DFT results

Within r²SCAN molecular dynamics, a recoiling O atom in HfO2 (monoclinic baddeleyite structure, axes a < b < c, β = 99°, bonded to 3 Hf, 192-atom cell at 0 K, kicked along [0.28 -0.91 -1], 45° from pointing at a bonded neighbour, on a line that passes 0.3 Å from the O atom 2.5 Å ahead) (remark: this method missed its lab check in oxides; the pseudopotentials are a few % off in the closest collision; from the kinematics of one head-on collision with a free atom) is found to have a minimum incident H ion energy to transfer the threshold displacement energy (any surviving defect) of 168 eV, a minimum incident He ion energy to transfer the threshold displacement energy (any surviving defect) of 58.4 eV, a minimum incident B ion energy to transfer the threshold displacement energy (any surviving defect) of 38.9 eV, a minimum incident F ion energy to transfer the threshold displacement energy (any surviving defect) of 37.7 eV, a minimum incident Ar ion energy to transfer the threshold displacement energy (any surviving defect) of 45.8 eV and a minimum incident As ion energy to transfer the threshold displacement energy (any surviving defect) of 64.5 eV.

The reaction O-H* + SiMe(NMe2)3 → O-SiMe(NMe2)2* + HNMe2 (first ligand exchange) on α-cristobalite SiO2(101) surface with 4.9 single silanol groups/nm² (1.63 nm² cell) was studied in r²SCAN+rVV10 (remark: not checked against measurements), where its adsorption energy E_ads of the reactant (negative = exothermic) equals -1.07 eV, its reaction energy after byproduct desorption, relative to the separated reactants equals -1.10 eV, its ΔE_rxn (separated reactants → separated products, best site found) equals -1.38 eV, its energy change on going from infinitely separated reactants to surface-bound products, before any desorb equals -1.45 eV and its desorption energy E_des of the gaseous product equals 0.35 eV.

Within r²SCAN+rVV10, a 4-atom Zn cluster on bare NiAl(110) (lowest form found, unreacted with the surface) (remark: this method missed its lab check; a larger cell may hold a lower, longer shape) is found to have an energy per atom to break the cluster up completely into isolated adatoms on the surface of 0.08 eV, an E_(N−1) + E1 − EN (adsorbed clusters and isolated adatom) of 0.11 eV, an E_form per atom (vs. bulk metal) of 0.09 eV, a cohesive energy per atom of the adsorbed cluster, including its bonding to the surface, vs. free atoms (positive = bound) of 1.59 eV and a fragmentation energy, N → 2 + 2 atoms, both fragments adsorbed of 0.22 eV.

The titanium–magnesium complex (Ti_Si–Mg_Si) in beta-silicon nitride (in its lowest form at each charge) was studied in hybrid DFT (HSE06) (remark: its two charges lie on unlike sites or axes; not checked against measurements), where its (1−/0) defect level above the top of the valence band equals 1.09 eV, its linear pressure coefficient of ε(0/-1) − E_VBM equals 21 meV/GPa and its linear pressure coefficient of E_CBM − ε(0/-1) equals -8 meV/GPa.

The band of the rock of CH3 bonded to N (the 4th highest in wavenumber of 4 such; 5 modes per cell) at the reacting site after the step Hf(NMe2)4 → Hf(NMe2)3* + NMe2* on clean Ir(111) (1.0 nm² cell) was studied in rev-vdW-DF2 (remark: not checked against measurements; the product may have lower forms), where its IR intensity per cell from the dynamic dipole normal to the surface equals 2.1 km/mol.

Y,Nb co-doped antipolar orthorhombic Pbca ZrO2 with 6.25% Y and 6.25% Nb on the cation sites (clamped to the polar phase's (001) plane at +2% biaxial strain, in its own lowest orientation, one quasi-random Zr28Y2Nb2O64 cell) was studied in DFT-LDA (remark: not checked against measurements), where its minimum pseudocubic lattice parameter equals 4.909 Å, its intermediate-length cell edge in the pseudocubic setting equals 5.124 Å and its longest pseudocubic axis equals 5.321 Å.

Within ωB97M-V//ωB97X-D3(BJ), the gas-phase proton-transfer reaction CrO2Cl2 + HI → CrO2ClI + HCl (remark: this method missed its lab check on activation energies) is found to have an enthalpy of activation at 298 K (singlet pathway, from separated reactants) of 82.6 kJ mol⁻¹.

Within DFT (r2SCAN), gallium diffusion by exchange with a vacancy in OsAl (Pm-3m) (on Al's site, paired with a vacancy of Al) (remark: not checked against measurements; an upper bound; activation energies built on it missed their lab check) is found to have a barrier to long-range 3D migration of 4.08 eV and an E_saddle,max (solute hops) − E_min (solute–vacancy pair) of 3.50 eV.

one adsorbed C atom on an Nb(110) substrate was studied in RPBE (remark: not checked against measurements; the adatom is metastable, as it's lower once it enters or rearranges the surface), where its adatom adsorption energy E_ads (gas-phase atom as zero, negative if bound) equals -8.033 eV.

the gas-phase protolysis TaBr5 + HN(CH3)2 → Ta(N(CH3)2)Br4 + HBr was studied in ωB97X-D3(BJ), where its singlet TS entropy relative to isolated reactants (T = 298 K, p = 1 bar) equals -179.7 J/(mol K) and its change in zero-point energy on going from the free reactants to the singlet transition state equals 2.2 kJ mol⁻¹.

The band of the Al-N stretch of NH2 bonded to Al (mixed with the motion of the slab's own bonds; the lower in wavenumber of 2 such; 5 modes per cell) at the reacting site before the step N-H* + HfCl4 → N-HfCl3* + HCl on AlN(10-10), with one NH2 on each top Al and one H on each top N (0.9 nm² cell) was studied in rev-vdW-DF2, where its intensity-weighted average harmonic wavenumber equals 691 cm⁻¹.

Within harmonic transition-state theory on rev-vdW-DF2, Ir(C2H4)* dissociation to Ir* + C2H4* on the Al/Ir-terminated (110) surface of IrAl with a precoverage of 5.9 AlCl per nm² (1.02 nm² cell) (remark: this method missed its lab check on clean surfaces' barriers; an adsorbed state may be short-lived; the layer rearranges into a higher form than its reference, and a lower one may exist; only an estimate, as no saddle converged) is found to have a log10 kb (s⁻¹ per site, unit coverages) at 300 °C of -1.0.

A C atom (in CH4GaO; bonded to 3 H and Ga) of the adsorbed product of the step O-GaMe2* + H2O → O-GaMe(OH)* + CH4 (earlier: GaMe3 binds at O-H and loses Me as CH4) on (0001)-oriented wurtzite-phase ZnO, surface-hydroxylated to 5.6 bridging OH groups/nm² (coverage 0.92 per nm²) was studied in r²SCAN ΔSCF on r²SCAN+rVV10 geometries (remark: its lab check passed, but had no case like this; the slab has an unscreened polarization field; the slab's own field lowers the top's lines by roughly 0.2 eV against the substrate's; the product may have lower forms), where its C 1s binding energy (referenced to the vacuum level of the adsorbate-free surface, calibrated to one measured line) equals 287.53 eV.

Within DFT (r2SCAN), aluminum arsenide (AlAs) (F-43m) (in compression along [100], other stresses relaxed) is found to have a compressive Cauchy stress at a compressive strain of 24% of 9.93 GPa, a compressive Cauchy stress at a compressive strain of 26% of 10.1 GPa, a compressive Cauchy stress at a compressive strain of 28% of 10.2 GPa and a compressive Cauchy stress at a compressive strain of 30% of 10.3 GPa.

Within LAK on r²SCAN geometries, an O atom (bonded to 2 In and 1 Zn; 3.23 Å from the defect) at an O vacancy holding one H (charge +1; as H on metal; the missing O was bonded to 2 In and 1 Ga; nearest metals Ga at 1.8 Å, In at 2.1 Å, In at 2.6 Å, In at 3.2 Å and In at 3.7 Å) in amorphous indium gallium zinc oxide with an atomic ratio of In:Ga:Zn = 3:1:1 (remark: such values missed their lab check; a learned potential made the glass; the sign means little, as η is near 1) is found to have a nuclear quadrupole coupling constant C_Q of ¹⁷O of -4.68 MHz.

The reaction Na-O + H2 → Na-H + H-O of one molecule with one Na-O bond in non-crystalline Na2Si2O5 (at one 2.34 Å bond picked for a low transition state and for a low product, with the attacked Na bonded to 4 O, and the leaving O to 1 Si and 3 Na at angles of 101°, 104° and 135° to the bond) was studied in r²SCAN+rVV10 (remark: barely checked against measurements; a learned potential made the glass; other bonds change too; probably about 0.2 eV too low, to judge by coupled cluster on molecules; the search is unsure in glasses with a metal; the attacked bond doesn't fully break), where its relative TS energy ΔETS (w.r.t. the gas-phase reactant and guest-free glass) equals 0.90 eV and its activation barrier ΔE‡ referenced to the molecule's most stable precursor state at the bond equals 1.04 eV.

the aqueous equilibrium [Zr(OH)4(H2O)2] + C9H7NO ⇌ [Zr(C9H6NO)(OH)3(H2O)] + 2 H2O (ligand, in any protonation state: 8-hydroxyquinolinate) was studied in PBE0-D3(BJ)/SMD//B3LYP-D4 with 12 explicit outer waters (remark: not checked against measurements, and ωB97M-V/SMD's mean absolute error on binding constants is 2.5 log units), where its logarithm of the equilibrium constant (log_10 K) at 25 °C equals 10.1.

The reaction PH2C(CH3)3(g) → PHC(CH3)3* + H* (dissociative adsorption; PHC(CH3)3 goes to the In atom and H to the As atom) at two bonded surface atoms (bare In and bare As) on clean InAs(110) (1.57 nm² cell) was studied in transition-state theory on ωB97M-V//r²SCAN+rVV10 (remark: r2SCAN+rVV10 missed its lab check on barriers), where its log10 of the rate constant in s⁻¹ from the adsorbed state at 400 °C equals 0.2, its log10 of the rate constant in s⁻¹ from the adsorbed state at 550 °C equals 2.5 and its log10 of the rate constant in s⁻¹ from the adsorbed state at 700 °C equals 4.1.

an unsupported 8-cation-layer (101) slab cleaved from ferroelectric o-ZrO2 (Pca21) (polar axis c, with 3 × (O replaced by NH) on each face per 37 Å² cell) was studied in r²SCAN+rVV10 (remark: not checked against measurements; includes the effect of the field from its faces' net charge; it may have no barrier to the lower form; only metastable), where its excess stress per surface in the direction of the 5.06 Å cell edge (positive values tensile) equals -3.62 N/m, its excess in-plane normal force per unit width per face perpendicular to the 5.06 Å cell edge (positive in tension) equals 2.77 N/m and its absolute off-diagonal in-plane component of the excess stress tensor per face, with one axis along the 5.06 Å cell edge equals 0.50 N/m.

A Si atom (bonded to 3 Si at 2.35 to 2.40 Å; 2.1 Å from the defect's centre; 7.6 Å into the Si from the other interface) at a Si vacancy (charge -1; spin moment 1 μB; 7.5 Å into the Si from the interface) in a stack of commensurately grown Si0.75Ge0.25 on the (001) surface of silicon was studied in PBEsol ΔSCF on HSE06 geometries (remark: atoms' shifts narrowly missed their lab check; one small model of the interface; includes a move of the unpaired electrons, which photoemission may not show; the frozen core made Si's shifts 12% too large in test molecules), where its final-state component of the Si 2p CLS vs. the same atom in the defect-free cell equals -0.44 eV.

[AsO(C2O4)(OH)]²⁻(aq) (trigonal pyramidal, singlet, ligand bound by 1 carboxyl O; ligand, in any protonation state: oxalate) was studied in B3LYP-D4/C-PCM with 12 explicit outer waters, where its average distance from arsenic to the coordinated carboxyl oxygen equals 1.999 Å, its mean As–oxo bond distance equals 1.707 Å, its mean As–OH bond distance equals 1.846 Å, its count of donated hydrogen bonds to outer-sphere water equals 1 and its hydrogen-bond number NHB (donor: outer waters, acceptor: solute) equals 9.

a Si dangling bond backed by two Si and one Ge near the SiO2/Si0.5Ge0.5(001) interface, with the Si0.5Ge0.5 strained to Si (0.8 Å into the Si0.5Ge0.5 from interface 2, total charge +1, reaction: Si-H + H in a bond of the channel → bare Si + H2) was studied in DFT (r2SCAN) (remark: one path at one site in one model; the reactants have a lower arrangement; only H's modes are counted; the same calculation in HSE06 missed its lab check), where its zero-point energy of the transition state minus that of the reactant state, with hydrogen equals -0.070 eV, its zero-point energy contribution to the forward reaction barrier for deuterium equals -0.050 eV, its ΔE_ZPE,rev (H) equals -0.029 eV, its ΔZPE of the reverse barrier with deuterium equals -0.020 eV, its change in reaction energy due to zero-point energy, for hydrogen equals -0.042 eV and its ZPE(final state) − ZPE(initial state), D isotope equals -0.029 eV.

A cobalt-for-molybdenum substitution (Co_Mo) in hexagonal molybdenum ditelluride (with the pure elements as reservoirs) was studied in rev-vdW-DF2 with HSE06 band edges (remark: not checked against measurements), where its formation energy with the Fermi level at midgap equals 1.86 eV and its ground-state defect charge for EF − EV = Eg/2 equals 0.00 e.

monoclinic (P21/c) HfO2 with K on 6.25% of the cation sites and compensating vacancies on 4.69% of the O sites (stress-free, one quasi-random Hf30K2O61 cell) was studied in hybrid DFT (HSE06) (remark: not checked against measurements), where its minimum pseudocubic lattice parameter equals 5.128 Å, its intermediate-length cell edge in the pseudocubic setting equals 5.201 Å and its longest pseudocubic axis equals 5.324 Å.

Within DFT (r2SCAN), the RhAl(110)/O-terminated α-quartz SiO2(0001) coincidence interface with Cu substituted on Al sites (substituting on the most compressed Al site, one solute atom per 1.25 nm², matched at 10:6 surface cells, rotated by 0°, SiO2 strained by 0.9% and -1.1%) (remark: not checked against measurements; an idealized interface, with no sites tried inside the SiO2; the partner has distorted) is found to have an E_seg vs. substitutional solute in bulk RhAl (E_seg < 0: segregation favored) of 3.15 eV.

A molybdenum-for-titanium substitution (Mo_Ti) in rutile titanium dioxide (P4_2/mnm) (net spin 2 μB at charge 0 and 3 μB at charge -1, in a metastable form at charge 0) was studied in HSE06 + one-dimensional multiphonon theory (remark: the carrier changes its orbital on the way; depends on the cell's size; other routes probably dominate; such values missed their lab check badly, and real capture can be far faster), where its σn(T = 300 K) for direct multiphonon capture of an electron at a defect of charge 0 equals 2.3e-17 cm², its σn(T = 150 K) for direct multiphonon capture of an electron at a defect of charge 0 equals 3.6e-17 cm², its σn(T = 450 K) for direct multiphonon capture of an electron at a defect of charge 0 equals 1.7e-17 cm², its electron trapping coefficient at 300 K via direct multiphonon emission, trap charge state 0 prior to capture equals 2.9e-10 cm³/s and its apparent activation energy for thermally activated electron capture, from σn(T) near 300 K, capture at charge 0 equals -0.02 eV.

Hafnium impurity atoms dissolved in pentatitanium trisilicide (Ti5Si3) (P6_3/mcm) (rich limits set by the pure elements or spontaneous vacancies, ignoring other compounds) was studied in PBEsol on r²SCAN geometries (remark: the same calculation in r2SCAN missed its lab check; this route is in doubt), where its Q (V_Ti mechanism, equilibrium, Ti-rich, from the most stable site) equals 5.87 eV and its Si-rich equilibrium activation enthalpy of diffusion via V_Ti, with its most stable site as the zero of energy equals 4.53 eV.

Si2H6 adsorbed on Si0.5Ge0.5(100) with OH on the Si and H on the Ge of each dimer, on alternate sides of the row (coverage 0.82 per nm², reacted: split into SiH3 (on Si) and SiOH4 (with OH from the surface, unbound), 1 Si-Si bond opened) was studied in ωB97M-V//r²SCAN+rVV10 (remark: not checked against measurements; one random arrangement of the alloy; other products may be lower), where its ΔE_ads, reactive, from the gas phase (exothermic < 0) equals -0.86 eV.

Within DD-PBE0 on HSE06 geometries, the molybdenum–gallium complex (Mo_In–Ga_In) in bixbyite indium oxide (charge +2, spin 1/2, on the In site with 6 O at a mean 2.19 Å and the In site with 6 O at a mean 2.19 Å, about C1 symmetry, nucleus: O with 1 Mo at 1.95 Å and 3 In at 2.29 to 2.32 Å, 1.95 Å from the atom with the most spin) is found to have an a_iso(¹⁷O) of -3.19 MHz, an anisotropic part b of the ¹⁷O hyperfine interaction (A∥ = a_iso + 2b) of -7.77 MHz, a CQ(¹⁷O) of 2.46 MHz and a net spin within the atom's Voronoi cell of 0.050 electrons.

Within r²SCAN+rVV10, an O vacancy with added 2 H near the interface of amorphous Al2O3 on monolayer WSe2 (1.7 Å into the amorphous Al2O3 from interface 1) (remark: one site in one model; includes a wider rearrangement of the stack; the same calculation in HSE06 missed its lab check) is found to have a +2/0 transition energy above the valence-band top of single-layer WSe2 of 0.51 eV.

Within DFT (r2SCAN), Bi transport along the coincidence interface of Rh(111) with α-Al2O3(0001), Al-terminated (matched at 3:1 surface cells, rotated by 30°, Al2O3 strained by -2.2% and -2.2%) (remark: this method missed its lab check; an idealized interface; the cell's two interfaces act on each other across the thin layer) is found to have an energy of the segregated solute minus that at its most stable site in bulk Rh of -1.33 eV.

Chromium diffusion by exchange with a vacancy in titanium disilicide (TiSi2) (Cmcm) (on Ti's site, paired with a vacancy of Ti, axes a < c < b) was studied in PBEsol on r²SCAN geometries (remark: not checked against measurements; an upper bound; activation energies built on it missed their lab check), where its activation energy for migration in the [001] direction equals 4.67 eV, its upper bound on Em for in-plane migration in (010) equals 5.41 eV, its upper limit on the migration energy for diffusion in all three dimensions equals 6.59 eV and its E_saddle,max (solute hops) − E_min (solute–vacancy pair) equals 3.48 eV.